| crystal | symmetry | case | functional | remark | effective mass of electrons [m0] |
|---|---|---|---|---|---|
| Mg3Cd3S4Se2 | P3m1 | - | r²SCAN | - | 0.21 |
| ordered In0.4Ga0.6P0.8As0.2 | R3m | - | r²SCAN | - | 0.12 |
| K2InBiI6 | R3 | - | GGA-PBEsol | - | 0.27 |
| ZrTi3O8 | Pm | +2.4% uniaxial strain along [010], other dimensions held | GGA-PBEsol | doubtful | 3.12 |
| C26H8F4N4S2 | P2_1/c | - | r²SCAN | doubtful | 2.21 |
| PbCdSe2 | P6_3mc | -4.5% uniaxial strain along [11-20], other dimensions held | GLLB-SC | - | 0.29 |
| CS14 | R-3m | at 1.5 GPa | HSE06+D3 | doubtful | 1.51 |
| CS2 | P4_2/mnm | - | rVV10 | - | 1.02 |
| YAgSe2 | C2/m | -3% biaxial strain in the (100) plane | GGA-PBEsol | - | 0.81 |
| Sn2MgO3 | Pmn2_1 | - | GGA-PBEsol | - | 0.39 |
| hexagonal LiO | P6_3/mmc | -4.5% biaxial strain in the (10-10) plane | r²SCAN | - | 1.02 |
| CaCdOS | P6_3mc | +1% uniaxial strain along [0001] | TASK | - | 0.36 |
| LiAlSe2 | I-42d | -1.6% uniaxial strain along [100] | TASK | - | 0.40 |
| Hg2Zn5Se7 | I-4m2 | - | GGA-PBEsol | doubtful: the gap is so narrow that the bands may be inverted | 0.04 |
| Nb2S5 | Pnma | - | optB86b-vdW | - | 0.79 |
| Al4CO4 | Cmc2_1 | - | LAK | - | 0.40 |
| Mg2Al2Se5 | P-3m1 | +1.5% shear strain between [1-100] and [0001] | TM | - | 0.21 |
| MgAgCl3 | P-31m | - | AK13 | - | 1.09 |
| Mo3SSe5 | Cm | +1.5% biaxial strain in the (001) plane, other dimensions held | r²SCAN+D3(BJ) | doubtful | 0.73 |
| FeSbSe | P2_1/c | +1.2% biaxial strain in the (001) plane | r²SCAN | doubtful | 1.88 |
| SrCdYTaO6 | F-43m | - | GGA-PBEsol | doubtful: two programs disagree under PBEsol | 0.79 |
| C20H17ClN2O4 | P1 | at 1.5 GPa | LDA | - | 5.71 |
| MgBe3Ge4P8 | C2 | -2.25% biaxial strain in the (001) plane, other dimensions held | GGA-PBEsol | doubtful | 0.34 |
| ordered In0.75Ga0.25Se0.75S0.25 | R3m | +3.6% shear strain between [11-20] and [0001] | r²SCAN+D3(BJ) | - | 0.13 |